## LaAmI6 (P-3, trigonal), 2/2 superlattice
GGA-PBEsol results
maximum local spin moment: 6.162 Bohr magnetons

## ordered Mg0.5Cd0.5Te (P4/mmm, tetragonal), 1/1 superlattice
GGA-PBEsol results
optical reflectance for 589 nm light: 39.66 %
refractive index at 589 nm: 4.297
589 nm extinction coefficient: 0.656
refractive index at 193 nm: 1.261

## C15 ZrMn2 (Fd-3m, cubic)
rSCAN results
net magnetization: 0.80 μB per atom

## NbIr3 (P63/mmc, hexagonal)
HSE12 results
theoretical VBM–CBM gap: 0.00 eV

## CsKCAs2 (C2/m), 4 + 4 superlattice
LDA results
remark: doubtful
electron effective mass: 1.29 m_0

## ScSF (P4/nmm, tetragonal)
optB86b-vdW results
direction-averaged hole mass mh (harmonic mean): 0.513 m_0

## AuZn3 (I4/mmm)
GGA-PBEsol results
N(E) within ~0.4 eV of EF: 0.236 states/eV per atom

## Sc4Au2TlCd (P4/mmm, tetragonal), 1/1 superlattice
r²SCAN results
cell volume per atom: 20.9 Å3/atom

## Y4O (C2/c, monoclinic)
r2SCAN-L results
N(E) within ~0.4 eV of EF: 1.305 states/eV per atom

## TaPtSe3Te (P3m1)
optB88-vdW results
N(E) within ~0.4 eV of EF: 0.356 states/eV per atom

## Ni3GeTe2, sheet, two layers, parallel, Te over Te
HSE06+D3(BJ) results
E_vac − EF: 4.46 eV

## Li3AgH4Se2S2 (P1, triclinic), 1/1 superlattice
rSCAN results
direction-averaged hole mass mh (harmonic mean): 0.897 m_0

## HfTiZnN (P2/c, monoclinic), 2/2 superlattice
GGA-PBEsol results
cell volume per atom: 13.9 Å3/atom

## YLuTa2S8 (P2/m, monoclinic), 2/2 superlattice
r2SCAN+D3(BJ) results
theoretical VBM–CBM gap: 0.41 eV

## LaAlY2Ag4 (P4/mmm, tetragonal), 1/1 superlattice
HSE results
remark: doubtful: it includes the strain energy of another functional's geometry
ΔHf: -0.21 eV/atom

## Tl2Ag2SeS (P4mm, tetragonal), 1/1 superlattice
r²SCAN results
cell volume per atom: 24.9 Å3/atom

## TiSe (P-6m2)
PBEsol+DMFT results
largest screened d-shell local moment in the paramagnetic phase: 0.061 Bohr magnetons
largest unscreened (instantaneous) d-shell local moment: 1.618 Bohr magnetons
ratio of the quasiparticle effective mass to the band mass: 1.233

## Pd3Al (Pm-3m, cubic)
GGA-PBEsol results
ΔHf: -0.63 eV/atom

## AuInGeSe2S2 (P-4, tetragonal), 2/2 superlattice
GGA-PBEsol results
crystal density: 6.095 g/cm3
mean nearest-neighbour distance: 2.365 Å
lattice parameter along the a axis: 5.522 Å
lattice parameter c: 10.84 Å
average distance from Se to its 3 nearest neighbors: 2.536 Å
average distance from S to its 3 nearest neighbors: 2.404 Å

## MgMnW2O8 (P-1, triclinic), 2/2 superlattice
r2SCAN+rVV10 results
remark: not the ground state; doubtful
direction-averaged hole mass mh (harmonic mean): 3.660 m_0

## CaRhSiN (P4/nmm, tetragonal)
LDA results
N(E) within ~0.4 eV of EF: 0.181 states/eV per atom

## TaNi3AlGa (Pmmm, orthorhombic), 2/2 superlattice
GGA-PBEsol results
ΔHf: -0.45 eV/atom

## ordered YSi1.5Ge1.5 (Amm2, orthorhombic), 1/1 superlattice
GGA-PBEsol results
N(E) within ~0.4 eV of EF: 0.326 states/eV per atom

## ordered MgS0.5Te0.5 (I-42d, tetragonal)
GGA-PBEsol results
cell volume per atom: 27.4 Å3/atom

## K2Rh2SeS3 (Cm, monoclinic)
GGA-PBEsol results
theoretical VBM–CBM gap: 0.93 eV

## VPdAu (Pmmm), 1 + 1 superlattice
LDA results
remark: doubtful: it includes the strain energy of another functional's geometry
ΔHf: -0.19 eV/atom

## Sb2S2Te, 2D form
r2SCAN+D3(BJ) results
ΔHf: -0.13 eV/atom

## ordered AlAs0.5P0.5 (P-3m1, trigonal), 2/2 superlattice
GGA-PBEsol results
cell volume per atom: 16.9 Å3/atom

## W2Co5Ir5 (Pmmm, orthorhombic), 1/1 superlattice
r²SCAN results
remark: doubtful: it includes the strain energy of another functional's geometry
ΔHf: -0.01 eV/atom

## Y2Co3RuSi4 (P-4m2, tetragonal)
PET-OMat-S (machine-learned potential) results
stiffness matrix element C44: 93.33 GPa
highest Γ-point phonon frequency of the simulation cell: 437.4 1/cm
polycrystalline Poisson's ratio ν (Hill average): 0.251
polycrystalline P-wave velocity: 6.445 km s⁻¹
vt (polycrystal): 3.716 km s⁻¹
Debye temperature ΘD from the average sound velocity: 495.5 K

## CuCNSe (R3m, rhombohedral)
revTPSS results
electron effective mass: 0.44 m_0

## 1T-TaS2
r2SCAN+D3(BJ) results
ΔHf: -1.26 eV/atom
experimental value: TaS2 (phase not stated): formation enthalpy -84.6 kcal/mol (298 K)